Calculated properties

Mg4 S5 Sr1 (C2/m) by DSH+SOC -> calculated bandgap energy 4.72 eV